r²SCAN ΔSCF gives an In atom (with a share of the trapped electrons; neighbours O at 2.17, 2.18, 2.23 and 2.28 Å; nearest metal In at 2.90 Å; 1.86 Å from the defect) at an O vacancy holding one H (charge -1; as H on metal; the missing O was bonded to 2 In and 1 Zn; nearest metals In at 1.8 Å, In at 1.9 Å, Zn at 2.2 Å, Ga at 2.8 Å and Ga at 3.0 Å) in a-InGaZnO4 (remark: not checked against measurements; a learned potential made the glass; the structure isn't a minimum in HSE06; it may ionize in a larger cell; metals trap two of the electrons, and in HSE06 such forms are almost never as stable as charge +1; without the cell's charged background, about 0.2 eV higher per unit of positive charge) an indium 3d core-level binding energy minus its mean value in the film without defects of -0.41 eV. r²SCAN+rVV10//rev-vdW-DF2 predicts that SiH3CH3 adsorbate on delta-Ni2Si(100) indexed with b < a < c, Ni termination, precovered with CO at 5.7 nm⁻² (1.05 nm² cell) (remark: the same calculation in rev-vdW-DF2 missed its lab check on clean surfaces; the layer rearranges into a higher form than its reference, and a lower one may exist) has an Ead (negative = bound) of -1.63 eV. transition-state theory on HSE06-D3(BJ)//r²SCAN+rVV10 with a CCSD(T) cluster correction gives the etch step (*N)2(*NH)Ge(NH2) + HCl(g) → (*N)2(*NH)GeCl + NH3(g) (HCl replacing NH2; Ge in place of the reacting Si atom) on NH2/NH-terminated β-Si3N4(0001) (6.0 NH2/nm², 6.0 NH/nm²) (1.50 nm² cell) (remark: r2SCAN+rVV10 missed its lab check on barriers; a higher saddle may lie on the way; a proton is already shared or passed in the adsorbed state; the saddle covers only a later part of the step) a log10(k/s⁻¹) for barrier crossing from the adsorbed state at 25 °C of -11.3, a log10(k/s⁻¹) for barrier crossing from the adsorbed state at 250 °C of -0.9 and a log10(k/s⁻¹) for barrier crossing from the adsorbed state at 600 °C of 4.7. RPBE on r²SCAN geometries gives Ir migration by the vacancy mechanism in NiSi2 (space group Fm-3m) (starting from Ir on Si's site and a vacancy of Si, whose lowest pair has Ir moved to Ni's site) (remark: not checked against measurements; an upper bound; activation energies built on it missed their lab check) a migration barrier in all three dimensions of 1.39 eV and a highest saddle-point energy for solute jumps, relative to the most stable solute–vacancy pair of 0.68 eV. r²SCAN on HSE06 geometries predicts that the Os_Al defect in w-AlN (charge 0, spin 1/2, about Cs symmetry, nucleus: Al with 4 N at 1.86 to 1.89 Å, 3.12 Å from the atom with the most spin, mean of 2 alike) has a ²⁷Al nuclear quadrupole coupling constant (NQCC) of -2.09 MHz and an integrated spin magnetization in the atom's Voronoi volume of 0.011 electrons. rev-vdW-DF2 predicts that Co(CH2CHCH2)(CO)3(ads) → Co(CO)3(ads) + CH2CHCH2(ads) on CoSi2(111) (Si termination, Si precoverage 16.1 nm⁻²) (1.49 nm² cell) has a dTS(Co-C), breaking bond of 2.58 angstrom, an imaginary frequency of the transition state (magnitude, rigid slab) of 102 cm^-1, a q_ads(TS), net Bader charge of -1.06 e and a ZPVE correction to the forward barrier height of -0.08 eV. RPBE//rev-vdW-DF2 gives the fragmentation of adsorbed CHNH2 into NH2 and CH adspecies on Al-terminated NiAl(100) a forward barrier Ea,fwd, referenced to the adsorbed reactant of 0.89 eV. HSE06 ΔSCF on r²SCAN geometries gives an O atom (of a hydroxyl; neighbours In at 2.12 Å (which has 5 O), In at 2.25 Å (6 O), In at 2.44 Å (6 O); H at 1.042 Å; 1.04 Å from the defect) at interstitial H (charge +1; as a hydroxyl; nearest metals In at 2.6 Å, In at 2.6 Å, In at 2.7 Å, In at 2.7 Å and In at 2.8 Å) in amorphous In-Ga-Zn oxide (In:Ga:Zn = 5:1:3) (remark: a learned potential made the glass; without the cell's charged background, about 0.2 eV higher per unit of positive charge) an oxygen 1s core-level binding energy minus its mean value in the film without defects of 1.00 eV. optB88-vdW//rev-vdW-DF2 predicts that the reaction SiH3CH3* → SiH2CH3* + H* on Si-terminated tetragonal MoSi2(112) precovered with 3.6 (Cp) per nm² (1.65 nm² cell) (remark: the same calculation in rev-vdW-DF2 missed its lab check on clean surfaces' barriers; the layer rearranges into a higher form than its reference, and a lower one may exist; the search may have missed a lower arrangement of the layer; the clean surface's cell may differ in width; it binds differently on the clean surface) has a ΔETS relative to the clean surface (gas-phase reference for both) of 0.67 eV. DFT (r2SCAN) predicts that zinc-vacancy-assisted migration of zinc-site lithium in zinc blende ZnS (path: the lowest for long-range travel, charge -3) (remark: the pair may not be bound; not checked against measurements) has a lowest principal value of the elastic dipole difference, saddle point minus orientation-averaged ground state (positive = expansive) of -3.8 eV, an intermediate principal component of the activation elastic dipole, saddle point minus orientation-averaged ground state (positive if it expands the crystal) of -1.0 eV and a largest principal value of the saddle-point elastic dipole tensor relative to the orientationally averaged ground-state dipole tensor (positive for lattice expansion) of 2.6 eV. DFT (r2SCAN) predicts that BP (F-43m) at 3.12% Sn occupancy of the B site (1.3×10²¹ Sn atoms per cm³) (periodic array of neutral dopants, at the undoped r2SCAN lattice, no spin-orbit coupling) (remark: the same calculation in HSE06 missed its lab check) has a calculated change in the gap between the host-like VBM and CBM on doping of -0.143 eV. r²SCAN+rVV10//rev-vdW-DF2 predicts that the reaction CH3NCCH* → CH2NCCH* + H* on Al/Cu-terminated θ-CuAl2(101) (remark: not checked against measurements) has a reaction energy at infinite separation of the adsorbed species of 0.55 eV.